Calculated properties

Within DD-r2SCAN, Ti on Ga's site next to a vacancy of O in β-Ga2O3 [C2/m] (on the Ga site with 6 O neighbours at a mean 2.00 Å and the O site with 4 Ga neighbours at a mean 2.01 Å, net spin 0 μB at charge +3 and 1 μB at charge +2) (remark: one charge is never the lowest (negative U); the pair isn't bound at some charges) is found to have a total mass-weighted distortion ΔQ (+3/+2) of 1.69 amu^½ Å and a maximum atomic displacement between charge states +3 and +2 of 0.13 Å.
Within r2SCAN with half a core hole, an O atom (of a hydroxyl; neighbours Zn at 2.07 Å (which has 5 O), In at 2.23 Å (6 O), In at 2.30 Å (6 O); H at 0.986 Å; 0.99 Å from the defect) at interstitial H (charge +1; as a hydroxyl; nearest metals In at 2.3 Å, Zn at 2.5 Å, In at 2.6 Å, Zn at 3.0 Å and In at 3.1 Å) in a-In–Ga–Zn–O with cation ratio In:Ga:Zn = 2:1:3 (remark: such values missed their lab check; a learned potential made the glass) is found to have an E_onset(with defect) − E_onset(without defect) for the same atom's O K-edge absorption of 2.10 eV and a shift in the center of gravity of the O K-edge absorption relative to the same atom without the defect of 1.64 eV.
the activated complex for chlorine diffusion into the (110) face of NiAl terminated by aluminum and nickel (1.4 Cl atoms/nm², between its most stable site on the surface and that 2.15 to 4.3 Å deep) was studied in rev-vdW-DF2 (remark: the saddle leads to a state with a displaced host atom), where its maximum host-atom displacement equals 1.50 Å and its deformation energy E_def of the host lattice equals 4.16 eV.
An O atom (bonded to 1 Ga and 2 Zn at 1.82 to 2.01 Å) in amorphous Ga-Zn-O with Ga:Zn = 5:1 (defect-free, quenched sample 6) was studied in r2SCAN with semicore states (remark: such values missed their lab check; a learned potential made the glass), where its ¹⁷O NMR quadrupolar coupling parameter C_Q equals 5.41 MHz.
the elementary step SiHCl3* → SiCl3* + H* on the Ni/Si-terminated NiSi(111) surface precovered by 0.6 iPr-dad nm⁻² (1.54 nm² cell, iPr-dad: 1,4-diisopropyl-1,4-diazabutadiene) was studied in rev-vdW-DF2, where its Si-H bond length in the transition state (breaking bond) equals 1.55 Å, its magnitude of the TS imaginary frequency with the slab atoms held fixed equals 89 cm-1, its net atomic Bader charges summed over the adsorbate in the transition state equals -0.14 e and its ZPE correction to the forward barrier equals -0.03 eV.
Within HSE06, a nearest-neighbor Al_Hf–Ta_Hf pair in ferroelectric orthorhombic hafnium dioxide (charge +1, spin 1/2, about C1 symmetry, nucleus: O with 3 Hf at 2.02 to 2.22 Å, 2.68 Å from the atom with the most spin) (remark: the electron may be partly the host's own) is found to have a ¹⁷O A-tensor eigenvalue of smallest magnitude of -1.55 MHz, an oxygen-17 hyperfine interaction tensor eigenvalue with the middle absolute value of -1.75 MHz, a ¹⁷O A-tensor eigenvalue of largest magnitude of -29.2 MHz and a core-polarization contribution to the ¹⁷O isotropic hyperfine coupling constant of 7.60 MHz.
bulk CdTe (F-43m) in which 1.56% of the cadmium sites are occupied by lithium (impurity density 2.3×10²⁰ cm⁻³) (periodic array of neutral dopants, at the undoped r2SCAN+rVV10 lattice, no spin-orbit coupling) was studied in LAK on r2SCAN geometries (remark: not checked against measurements), where its number of mobile holes per impurity atom equals 1.
Within HSE06 ΔSCF on r2SCAN+rVV10 geometries, an O atom (in C2H6O3P; bonded to C and P; one of 2 alike) of the adsorbed product of the step O-H* + PO(OMe)3 → O-PO(OMe)2* + MeOH on α-cristobalite SiO2(101) surface with 4.9 single silanol groups per nm² (coverage 0.61 per nm²) (remark: its lab check passed, but had no case like this; the product may have lower forms) is found to have an EB(O 1s) (adsorbate-free surface E_vac = 0, calibrated to one experimental line) of 539.32 eV and an O 1s CLS relative to the substrate component of 1.37 eV.
Within DD-PBE0 on HSE06 geometries, Ni on Si's site in Si2N2O [Cmc21] (charge -1, spin 3/2, about C1 symmetry, nucleus: N with 2 Si at 1.68 Å and 1 Ni at 1.87 Å, 1.87 Å from the atom with the most spin) is found to have a ¹⁴N Fermi contact hyperfine constant of 11.1 MHz, a nitrogen-14 anisotropic hyperfine parameter (A∥ − a)/2 of 2.12 MHz, an e²Qq/h (¹⁴N) of -1.67 MHz and a Voronoi spin population of the atom of 0.181 electrons.
A nearest-neighbor C_O–Nb_Zr pair in monoclinic zirconium oxide (in its lowest form at each charge) was studied in HSE06 (remark: its two charges lie on unlike sites or axes; not checked against measurements), where its ε(+3/-1) − E_VBM at ΔV/V = -1.5% (hydrostatic) equals 2.754 eV, its ε(+3/-1) − E_VBM at ΔV/V = +1.5% (hydrostatic) equals 2.766 eV, its thermodynamic transition level ε(+3/-1) relative to the valence band maximum under -2% biaxial strain in the (001) plane equals 2.832 eV, its thermodynamic transition level ε(+3/-1) relative to the valence band maximum under +2% biaxial strain in the (001) plane equals 2.754 eV, its (+3/-1) charge transition level above the VBM at -1% strain under uniaxial stress along [100] equals 2.769 eV and its (+3/-1) charge transition level above the VBM at +1% strain under uniaxial stress along [100] equals 2.737 eV.
Within HSE06, Fe on Ga's site next to O on N's site in wurtzite GaN [P63mc] (charge +1, spin 5/2, about Cs symmetry, nucleus: N with 1 Fe at 1.94 Å and 3 Ga at 1.95 to 1.96 Å, 1.94 Å from the atom with the most spin) is found to have a Np↑ − Np↓ in the atom's PAW sphere of 0.112 electrons.
Within optB86b-vdW on r2SCAN geometries, Au diffusion by exchange with a vacancy in hexagonal TiB2 (titanium diboride) [P6/mmm] (on Ti's site, paired with a vacancy of Ti, rich limits set by the pure elements or spontaneous vacancies, ignoring other compounds) (remark: the same calculation in r2SCAN missed its lab check; may not be converged with the cell's size; an upper bound; diffusion in real samples may be far faster) is found to have a Ti-rich activation energy for diffusion via equilibrium vacancies of 9.97 eV and a B-rich activation energy for diffusion via equilibrium vacancies of 6.68 eV.
Within ωB97M-V/SMD//B3LYP-D4, the aqueous cleavage of the Si-C bond of Si(OH)2F-CH2SiH3 (a cluster model of SiC or SiCO) by F⁻ with NH4⁺ (3 further explicit waters, etchant at 1 mol/L, its parts already together, associative path) (remark: this method missed its lab check) is found to have a gas-phase ΔEel part of the activation Gibbs energy at 25 °C of 25.2 kJ mol⁻¹, a solvation part of ΔG_act (continuum model, T = 25 °C) of 61.1 kJ mol⁻¹, a zero-point correction to the Gibbs free energy barrier at 25 °C of 4.6 kJ mol⁻¹, a ΔH_therm contribution to ΔG‡(25 °C) of -2.0 kJ mol⁻¹ and an entropic component of the activation free energy (−TΔS, 25 °C) of 59.7 kJ mol⁻¹.
Within r²SCAN, Mo segregant at the Ta-terminated Cu(111)/WC-type TaN(0001) coincidence interface (one solute atom per 0.66 nm², matched at 4:3 surface cells, rotated by 30°, TaN strained by -0.6% and -0.6%) (remark: this method missed its lab check; an idealized interface, with no sites tried inside the TaN; the host has moments that may be an artifact; the conductor would break within itself first) is found to have a Rice-Wang strengthening energy per solute atom (positive = strengthening, negative = embrittling), solute remaining on the TaN surface of 0.25 eV and a solute effect on work of separation, ΔW_sep per unit area, solute on the TaN cleavage surface of 0.06 J/m².
tetragonal BaTiO3 (barium titanium oxide) [P4mm] (tetragonal perovskite structure, in tension along [101], other stresses relaxed) was studied in RPBE (remark: the same calculation in r2SCAN missed its lab check; in r2SCAN the structure is unstable, or nearly so, even before it's strained; the structure may change to another form before the highest stress; the functionals may not fail in the same way; earlier instabilities weren't tested; the crystal gives way abruptly), where its ideal tensile strength (first maximum of the true stress) equals 2.57 GPa.
Within PBEsol, diffusion of the interstitial B along the (211) twin boundary in θ-CuAl2 (remark: not checked against measurements) is found to have a defect segregation energy with respect to bulk CuAl2 (negative = bound) of -0.64 eV.